Computed values

With r2SCAN, we obtain for Pd8Er3Sb4 (Fm-3m) (remark: 4f moments left out) a magnetization M of 0.00 μB/atom.
With r2SCAN, we obtain for Ga3PdSm (I-4m2) (remark: 4f moments left out) a magnetization M of 0.00 μB/atom.
Calculations on Ir3Pr2Si5 (Ibam) with r2SCAN (remark: 4f moments left out) yield a magnetization M of 0.00 μB/atom.
With r2SCAN, we obtain for PtScLa (P4/nmm) a magnetization M of 0.00 μB/atom.
With r2SCAN+rVV10, we obtain for Ti4MoC4N (R-3m) a magnetization M of 0.00 μB/atom.
Calculations on Y5GaSn2 (I4/mcm) with r2SCAN yield a magnetization M of 0.36 μB/atom.
Calculations on InHg2AgS4 (Cm) with r2SCAN yield a magnetization M of 0.00 μB/atom.
Calculations on Ga2Ca3Ge2SiO12 (I41/acd) with HSE06 yield a magnetization M of 0.00 μB/atom.